{"compound": "α-quartz SiO2", "space_group": "P3221", "system": "vacancy of O, charge -1, spin 1/2, about C1 symmetry", "method": "DD-PBE0 on HSE06 geometries", "remark": "a lower, rearranged state exists", "combined contribution of all oxygen atoms to the net spin magnetisation [electrons]": 0.31, "combined contribution of all silicon atoms to the net spin magnetisation [electrons]": 0.69}